Computed values

A (100) slab of MnP-type NiGe (5.4 Å slab) was studied in DFT (LDA), where its WF equals 4.7 eV.
Ba2FeNbO6 (space group P4/mmm) was studied in DFT-PBEsol (remark: not the ground state), where its electronic DOS in a window of about ±0.4 eV centered on the Fermi energy equals 0.209 states/eV per atom, its electron spin polarization in an energy window around EF equals -35.48 % and its largest atomic spin magnetic moment equals 3.294 μ_B.
A (001) slab of rock-salt InN (space group Fm-3m) (11.6 Å slab) was studied in MACE-MPA-0 (machine-learned potential), where its γ_surf equals 0.7 J m⁻².
O substituting for C in Ti2CN (space group R-3m) (1 in 7) was studied in DFT (LDA), where its substitution energy E_sub equals -4.4 eV.
A neutral Zn vacancy in Mg5ZnO6 (space group Amm2) (48-atom cell, from the pure elements) was studied in revPBE+D3(BJ) (remark: doubtful: it includes the strain energy of another functional's geometry), where its formation energy equals 5.6 eV.
A thin (10-10)-oriented layer of GaSb (about 8 Å thick, with phosphorus in place of the outermost antimony) was studied in DFT-PBE, where its IP equals 5.3 eV.
HfVTe4 (space group P2/m) was studied in LDA (VWN), where its computed bandgap energy equals 0.0 eV.
Within DFT-PBE, a 2D form of Bi4Te3S3 is found to have a ⟨dNN⟩ of 2.873 Å, a thickness between the outermost atoms of 7.841 Å, a unit cell dimension a of 4.224 Å, a b of 7.254 Å, a Te–neighbour distance averaged over the 3 closest atoms of 3.097 Å and a S–neighbour distance averaged over the 3 closest atoms of 2.861 Å.
Within DFT-PBE, the (11-20) surface of GeSi5 (space group P3m1) (5.9 Å film, hydrogen-capped) is found to have a slab thickness between the outermost non-H nuclei of 3.934 Å and a smallest separation between two non-hydrogen atoms of 2.354 Å.
PtPdSi2 (space group Pmn2_1) was studied in vdW-DF-cx, where its electronic DOS in a window of about ±0.4 eV centered on the Fermi energy equals 0.260 states/eV per atom.
Hf2ZrSnO8 (space group Pmmm) was studied in SevenNet-0 (machine-learned potential), where its V/N equals 13 Å³/atom.
Within DFT-PBE, a (010) slab of Nb2AsP (space group Imm2) (6.8 Å slab) is found to have a WF of 4.6 eV.